formula	space group	case	method	result
(0 1 0)-oriented Nb7Ta2 surface	C2/m	7.0 Å thick	HSE06	vacuum work function 4.77 eV
Al6Cu4PtIrCo4	Fmm2	-	LDA	DOS within ~0.4 eV of E_F 0.540 states/eV per atom